Calculated properties

crystal & space group & theory & remark & result \\
\hline
NaAgSiF6 & Pnma & r²SCAN & - & formation enthalpy -2.9 eV per atom \\
NiSe4 & P1 & r²SCAN+rVV10 & - & largest local moment 1.17 μB; μ0M 0.00 T; absolute DOS spin polarization at EF 8 % \\
NaCaCoF6 & P321 & r²SCAN+U & the magnetic order is undecided & largest local moment 3.17 μB; μ0M 0.13 T; E(lowest non-FM order) − E(FM) -0.1 meV per magnetic atom \\
Mg2FeOsO6 & R3 & r²SCAN+U & - & calculated min. direct gap 1.73 eV \\